* AgCuAl2O4 [P-6m2, no. 187], p-type carriers: HSE06+SOC thermopower S with 1e+18 carriers/cm³ at 900 K 843 uV/K, thermopower S with 1e+19 carriers/cm³ at 900 K 644 uV/K, thermopower S with 1e+20 carriers/cm³ at 900 K 446 uV/K, thermopower S with 1e+21 carriers/cm³ at 900 K 243 uV/K